First-principles data

crystal  space group  lab value  theory  formation energy [eV/atom]
D022 Al$_3$Ta  -  formation enthalpy = -95.3 kJ/mol (298 K, Knudsen effusion mass spectrometry)  r2SCAN+rVV10  -0.36
FTl  P4/nmm, no. 129  FTl (Pbcm): formation enthalpy = -74 kcal/mol, or -1.6 eV/atom (298 K)  r2SCAN+rVV10  -1.89
F$_{12}$Ga$_3$Tl  R$\bar{3}$m, no. 166  -  r²SCAN  -2.65
Cs$_2$Cu$_2$S$_4$Sn  Fddd, no. 70  -  r2SCAN+rVV10  -0.85
Dy$_{10}$GeO$_{34}$Si$_9$  Cm, no. 8  -  r²SCAN  -3.43
BaS  P6$_3$/mmc, no. 194  BaS (Fm-3m): formation enthalpy = -463.6 kJ/mol, or -2.402 eV/atom (298.15 K, solution calorimetry and equilibria)  r²SCAN  -2.42
Ba$_2$O$_6$SbTa  R3, no. 146  -  HSE  -2.56
MgRhSn2  P21/c  -  r²SCAN  -0.29
CGe$_{11}$LiMn$_{11}$O$_{36}$  P1, no. 1  -  HSE  -1.79
BaS$_4$Se$_3$  P3, no. 143  -  r2SCAN+rVV10  -0.59
Bi$_5$O$_{12}$Sc$_3$  I$\bar{4}$3m, no. 217  -  r²SCAN  -2.15
Gd2S3  Pnma  -  HSE  -2.27